Computed values

r²SCAN ΔSCF on r²SCAN+rVV10 geometries run on hydroxylated wurtzite ZnO(0001), with 5.6 bridging OH per nm², surface Zn atom (bonded to 3 O, and to I of the adsorbate; 1.4 Å below the adsorbate-free surface's top heavy atom) beside the adsorbed product of the step O-H* + SnI4 → O-SnI3* + HI, coverage 0.92 per nm² (remark: its lab check passed, but had no case like this; the slab has an unscreened polarization field; the product may have lower forms) finished: final-state relaxation term in BE(Zn 2p3/2) − BE(substrate Zn 2p3/2) = -0.17 eV